Crystal & Symmetry & Functional & Result \\
\hline
rhombohedral GeInSbSe4 & R3m & HSE06 & calculated minimum direct band gap 0.945 eV \\
hexagonal NbNiB (niobium nickel boride) & P-62m & MS1 & calculated band-gap energy 0.00 eV \\